First-principles data

PET-OMat-S (machine-learned potential) gives the (111) surface of CaF2-type CoSi2 (15.3 Å film) a γ_surf of 1.28 J/m2.
vdW-DF-cx predicts that Ir2RhAl3 (P-3m1) (remark: doubtful: it includes the strain energy of another functional's geometry) has an enthalpy of formation of -1.00 eV/atom.
LDA gives an ultrathin sheet of rhombohedral ZnSnTe2 (R3m) (2 layers) an average electron effective mass of 0.33 m0.
optB88-vdW predicts that Sb at the Te position (Sb_{Te}) in trigonal Ti3Se4Te2 (P-3m1) (1 in 8) has a mean density of states in a window of roughly ±0.4 eV centred on EF of 0.420 states/eV per atom.
GGA-PBEsol gives hexagonal NaK2Sb (P6_3mc) (remark: doubtful: the cell and its end members may not have kept one structure) a mixing enthalpy with respect to P63/mmc Na3Sb and P63/mmc K3Sb of 35.96 meV/atom.
GGA-PBE predicts that the (110) surface of tetragonal ScYN2 (P4/mmm) (11.7 Å film) (remark: doubtful: it includes the strain energy of another functional's geometry) has a γ_surf of 0.87 J/m2.
PET-MAD-S 1.6 (machine-learned potential) predicts that monoclinic Ge5C7 (Cm) has a Debye characteristic temperature from elastic data of 464.1 K.
r2SCAN+rVV10 gives an ultrathin sheet of monoclinic SnGeBr2I2 (P2/m) (1 layer) a cleavage energy Ecl of 0.19 J/m2.
GGA-PBE predicts that neutral Al on the Ir site (Al_{Ir}) in CsCl-type IrAl (32-atom cell) (remark: doubtful) has a mean density of states in a window of roughly ±0.4 eV centred on EF of 0.256 states/eV per atom.
PBEsol+D3 predicts that the (001) surface of monoclinic GeSiO4 (P2_1/c) (4.7 Å film) has an ionization energy of 7.90 eV.
r²SCAN gives the (11-20) surface of rhombohedral HgCdTe2 (R3m) (9.2 Å film) an ionization energy of 5.28 eV.
GGA-PBE predicts that the (110) surface of cubic CdAgLi2 (F-43m) (6.9 Å film) (remark: doubtful) has a mean density of states in a window of roughly ±0.2 eV centred on EF of 0.449 states/eV per atom.